- BiSbS3 in P21/m, sheet, 2 layers: PBE+D3(BJ) electron affinity (EA) 5.17 eV
- hafnium platinum sulfide HfPtS4 in P2/m, two-dimensional structure, 3-layer slab: HSE (remark: doubtful: the cells may differ in a second way, such as a distortion that only some of them made, so their differences needn't come from the stated change) electron affinity (EA) 4.95 eV
- zinc-blende AlN(110) surface, 4.7 Å thick layer: GGA-PBE electron affinity (EA) 3.56 eV; vs experiment: AlN (P63mc): electron affinity 1.9 eV
- ordered Sn0.5Si0.5O2(110) surface in C2221, 15.3 Å thick layer: PBE0@PBE electron affinity (EA) 4.96 eV
- β-GaAlO3 in C2/m, (100) surface, 5.9 Å film: HSE06@PBE electron affinity (EA) 3.48 eV
- zirconium oxide ZrO2 in Pnma, (001) surface plane, 14.5 Å thick layer: GGA-PBEsol electron affinity (EA) 2.37 eV; vs experiment: ZrO2 (phase not stated): electron affinity 2.07 eV
- ordered GeSe0.75S0.25, two-dimensional structure: GGA-PBE electron affinity (EA) 3.19 eV
- rock-salt AgCl(001) surface in Fm-3m, 13.6 Å thick layer: GGA-PBEsol electron affinity (EA) 4.51 eV; vs experiment: AgCl (Fm-3m): electron affinity 3 eV
- ordered Ga0.5Al0.5Sb(11-20) surface in R3m, 4.3 Å thick layer: GGA-PBE electron affinity (EA) 3.67 eV
- chalcopyrite CdGeAs2 in I-42d, (110) surface, 4.2 Å film: HSE06+D3(BJ) electron affinity (EA) 4.17 eV
- delafossite LaCuO2(11-20) surface, 7.6 Å thick layer: HSE electron affinity (EA) 1.30 eV
- Mg3STe2(11-20) surface in P-3m1, 8.0 Å thick layer: GGA-PBEsol electron affinity (EA) 3.77 eV
- aluminum oxide Al2O3, film with its surfaces parallel to the (100) planes, thickness ≈ 12 Å: RPBE electron affinity (EA) 2.24 eV
- AlSb in F-43m, (110) surface, 11.0 Å film: GGA-PBE electron affinity (EA) 4.26 eV; vs experiment: electron affinity 3.65 eV (single crystal, (110) face, photoelectric threshold minus gap)
- ordered PbS0.5Se0.5, two-dimensional structure: GGA-PBEsol (remark: doubtful) electron affinity (EA) 3.09 eV
- β-TaNO in P21/c, (010) surface, 5.0 Å film: HSE06@PBE electron affinity (EA) 2.30 eV